[HSE] Ga vacancy near the SiO2 interface on both polar faces of GaN, 0.6 Å into the GaN from interface 1, the Ga face, (0001), of GaN against SiO2, at a site bonded to 3 N + 1 O (remark: one site in one model; the carrier is trapped on other atoms nearby): M_tot (spin) for charge state 0 = 1 μ_B, nearest N–N spacing across the vacancy for q = 0 = 1.09 angstrom, maximum Hirshfeld spin moment on a single atom (Ga), charge state 0 = 0.43 μ_B
[HSE] H_i close to the Ge(001)–HfO2 boundary, 0.2 Å into the amorphous HfO2 from interface 1, the upper (001) face of Ge against HfO2, bonded to 1 O at charge +1, bonded to 1 O at charge -1 (remark: one site in one model; the H stays a proton, with its electrons on the stack's own atoms): M_tot (spin) for charge state -1 = 0.00 μ_B, nearest-neighbour distance of the H atom (H–O), q = -1 = 0.966 angstrom, IAO atomic charge of H for the defect in charge state -1 = 0.39 e
[HSE] In_i near the a-HfO2/a-InGaZn4O7 interface, 1.6 Å into the amorphous InGaZn4O7 from interface 1, bonded to 5 O at charge +3 (remark: one site in one model): M_tot (spin) for charge state +3 = 0.00 μ_B, nearest-neighbour distance of the In atom (In–O), q = +3 = 2.058 angstrom, IAO atomic charge of In for the defect in charge state +3 = 1.08 e
[HSE06+D3(BJ)] interstitial hydrogen close to the interface of a-Al2O3 on 1L WSe2, 0.4 Å into the monolayer WSe2 from interface 2, bonded to 1 O at charge +1, bonded to 1 Al at charge -1 (remark: one site in one model): M_tot (spin) for charge state 0 = 1 μ_B, nearest-neighbour distance of the H atom (H–Se), q = 0 = 1.560 angstrom, IAO atomic charge of H for the defect in charge state 0 = -0.02 e, maximum Hirshfeld spin moment on a single atom (W), charge state 0 = 0.57 μ_B
[HSE] N on O's site with added H near the interface of amorphous Al2O3 on β-Ga2O3(-201), 5.9 Å into the β-Ga2O3 from interface 1 (remark: one site in one model; its depth differs with its charge): M_tot (spin) for charge state +1 = 1 μ_B, maximum Hirshfeld spin moment on a single atom (N), charge state +1 = 0.71 μ_B
[HSE] an O vacancy near the interface of HfO2/SiO2 on Si(110), 0.2 Å into the amorphous SiO2 from interface 1, the upper (110) face of Si against SiO2, at a site bonded to 2 Si (remark: one site in one model): M_tot (spin) for charge state +1 = 1 μ_B, nearest Si–Si spacing across the vacancy for q = +1 = 3.80 angstrom, maximum Hirshfeld spin moment on a single atom (Si), charge state +1 = 0.54 μ_B
[HSE] oxygen vacancy with incorporated fluorine near the interface between amorphous La2O3 and the amorphous SiO2 beneath it, 0.5 Å into the amorphous La2O3 from interface 1 (remark: one site in one model): M_tot (spin) for charge state 0 = 1 μ_B, nearest-neighbour distance of the F atom (F–La), q = 0 = 2.393 angstrom, IAO atomic charge of F for the defect in charge state 0 = -0.49 e, maximum Hirshfeld spin moment on a single atom (Si), charge state 0 = 0.54 μ_B
[rev-vdW-DF2 on r²SCAN+rVV10 geometries] one Cl atom on free-standing monolayer 1H-MoS2 with O in place of one S of the upper face, at the transition state for passing through (remark: bonds of the sheet break open; new bonds form within the sheet): total magnetic moment = 1 μ_B